Computed values

r2SCAN and r2SCAN+rVV10 predicts that tetragonal Ag2MgSnSe4 in I-4 has a frequency of the highest polar LO mode of 298 1/cm. DFT-r2SCAN gives orthorhombic CdBeSe2 in Pmn2_1 a frequency of the highest polar LO mode of 519 1/cm. r2SCAN and r2SCAN+rVV10 gives rhombohedral MgIn2Se2S2 in R-3m a frequency of the highest polar LO mode of 398 1/cm. DFT-r2SCAN gives rhombohedral CuTaF6 in R-3 a frequency of the highest polar LO mode of 618 1/cm. r2SCAN and r2SCAN+rVV10 gives Sb6O5F8 in P1 a frequency of the highest polar LO mode of 812 1/cm. r2SCAN and r2SCAN+rVV10 predicts that trigonal SrAg2Se2 in P-3m1 has a frequency of the highest polar LO mode of 191 1/cm. r2SCAN and r2SCAN+rVV10 predicts that monoclinic La4N2Se3 in C2/m has a frequency of the highest polar LO mode of 587 1/cm. r2SCAN and r2SCAN+rVV10 gives triclinic BiNbF10 in P-1 a frequency of the highest polar LO mode of 771 1/cm. DFT-r2SCAN predicts that rhombohedral BiInO3 in R3c has a frequency of the highest polar LO mode of 584 1/cm. r2SCAN+U and HSE06 predicts that monoclinic Y2CoPtO6 in P2_1/c has a frequency of the highest polar LO mode of 680 1/cm. DFT-r2SCAN predicts that monoclinic Li2In2SiS6 in Cc has a frequency of the highest polar LO mode of 575 1/cm. r2SCAN and r2SCAN+rVV10 gives trigonal SiH in P-3m1 a frequency of the highest polar LO mode of 2185 1/cm. r2SCAN and HSE06 gives tetragonal Gd2MoO6 in I-42m a frequency of the highest polar LO mode of 985 1/cm. r2SCAN and r2SCAN+rVV10 predicts that luzonite-type InGa3As4 has a frequency of the highest polar LO mode of 276 1/cm. DFT-r2SCAN gives trigonal AlSiP in P3m1 a frequency of the highest polar LO mode of 504 1/cm. r2SCAN and r2SCAN+rVV10 gives triclinic Bi2MgF12 in P-1 a frequency of the highest polar LO mode of 624 1/cm. r2SCAN+U+rVV10 and HSE06 predicts that triclinic C10H16CoO10 in P-1 has a frequency of the highest polar LO mode of 3590 1/cm. r2SCAN and HSE06 gives YMg2Cr3S8 in R-3m a frequency of the highest polar LO mode of 405 1/cm. DFT-r2SCAN gives GaTaO4 in I41md a frequency of the highest polar LO mode of 824 1/cm. r2SCAN and r2SCAN+rVV10 predicts that rhombohedral AlSiSe in R-3m has a frequency of the highest polar LO mode of 459 1/cm. r2SCAN and r2SCAN+rVV10 predicts that Ag2CdSiTe3S in Cm has a frequency of the highest polar LO mode of 481 1/cm. r2SCAN+U and HSE06 gives bonshtedtite (Na3Fe(CO3)(PO4)) a frequency of the highest polar LO mode of 1588 1/cm. r2SCAN and r2SCAN+rVV10 gives Mo2SeS3 in P-6m2 a frequency of the highest polar LO mode of 468 1/cm. DFT-r2SCAN predicts that monoclinic CaB6O10 in P2_1/c has a frequency of the highest polar LO mode of 1520 1/cm.